Computed values

trigonal Ag3Pt4Ir [P3m1, #156], (0001) plane strained biaxially by +1.5% by MGGAC (remark: doubtful) -> magnetic moment 0.18 μB/atom
trigonal MnRaTeO6 [P312, #149], at a pressure of 6 GPa by PBEsol+SOC -> magnetic moment 0.33 μB/atom
CrHgTe4 [P2/m] by hybrid DFT (HSE06) -> magnetic moment 0.00 μB/atom
orthorhombic IrCeCa2 [Cmcm, #63] by r2SCAN+SOC -> magnetic moment 0.27 μB/atom
tetragonal Al2Co4MoTa [P4/mmm, #123] by MGGAC -> magnetic moment 0.62 μB/atom
monoclinic Mn2CaCs2Te4 [C2/m, #12] by hybrid DFT (HSE06) (remark: not the ground state) -> magnetic moment 1.11 μB/atom
tetragonal Ni2Fe3Mn2 [I4mm, #107], (110) plane strained biaxially by -1% by DFT (r2SCAN) (remark: doubtful) -> magnetic moment 1.28 μB/atom
cubic ZnFeMnMo [F-43m, #216], (001) plane strained biaxially by -3% by MS2 (remark: doubtful) -> magnetic moment 1.19 μB/atom
orthorhombic BiCr2IrO8 [Cmmm, #65] by DFT-LDA -> magnetic moment 0.33 μB/atom
orthorhombic Ga6Cr6Mn [Immm, #71] by PBEsol+SOC -> magnetic moment 0.33 μB/atom
Fe3CoNi4 [P4/mmm], on the lattice of Fe3CoPt4 by DFT (r2SCAN) -> magnetic moment 1.76 μB/atom
NaLi2MoF6 [R-3] by BLYP -> magnetic moment 0.30 μB/atom
orthorhombic VWNb2O8 [Cmmm, #65] by hybrid DFT (HSE06) (remark: not the ground state) -> magnetic moment 0.08 μB/atom
orthorhombic RuTiBa4O8 [Cmmm, #65], -1.5% [010] uniaxial strain by DFT (PBEsol) -> magnetic moment 0.14 μB/atom
CoSb2O6 [P-31m] by PBEsol+SOC -> magnetic moment 0.33 μB/atom
tetragonal Al3Cu8CoTi4 [P4/mmm, #123], at a pressure of 4 GPa by DFT (PBEsol) -> magnetic moment 0.20 μB/atom
triclinic Pd4Mn [P-1, #2], +0.5% [010] uniaxial strain by DFT (r2SCAN) -> magnetic moment 0.00 μB/atom
orthorhombic Al3Co4Ge [Pmmm, #47], uniaxial strain ∥ [001]: -3%, transverse dimensions constant by WC -> magnetic moment 0.15 μB/atom
cubic Cu3Cr4YO12 [Im-3, #204] by DFT (r2SCAN) (remark: doubtful) -> magnetic moment 0.30 μB/atom
MnSe [P63/mmc] by DFT (PBEsol) -> magnetic moment 0.00 μB/atom
SmFe2C2 [I4/mmm] by DFT (PBEsol) -> magnetic moment 1.06 μB/atom
orthorhombic Pd3Cu5Co [Imm2, #44], at a pressure of 20 GPa by TM (remark: doubtful: the cells may be in different spin or electronic states, so their differences needn't come from the stated change) -> magnetic moment 0.23 μB/atom
rhombohedral Ni4PdPt2 [R3m, #160], ferromagnetically ordered by BEEF-vdW -> magnetic moment 0.50 μB/atom
GdPt3Ge [P4mm], on the lattice of ScPt3Ge by DFT (r2SCAN) -> magnetic moment 1.43 μB/atom
tetragonal Ga2GdSb [P4/mmm, #123] by r2SCAN+SOC -> magnetic moment 1.75 μB/atom
Ni2GeO4 [Fd-3m] by DFT (PBEsol) -> magnetic moment 0.57 μB/atom
Co4Au5 [I4/mmm], spins ferromagnetic by DFT-LDA -> magnetic moment 0.80 μB/atom
chromium(III) oxychloride, freestanding sheet, in-plane uniaxial ε = +1%, ⊥ shortest lattice translation by hybrid DFT (HSE06) -> magnetic moment 1.00 μB/atom
rhombohedral CrMn2GeS6 [R3, #146] by HISS -> magnetic moment 1.05 μB/atom
monoclinic TlMoOCl4 [C2, #5], +1% [001] uniaxial strain by hybrid DFT (HSE06) -> magnetic moment 0.14 μB/atom
tetragonal Ni9Fe2As [P4/mmm, #123], at a pressure of 2.5 GPa by DFT-LDA -> magnetic moment 0.83 μB/atom
tetragonal Co3Rh2 [I4/mmm, #139], at a pressure of 6 GPa by WC -> magnetic moment 1.07 μB/atom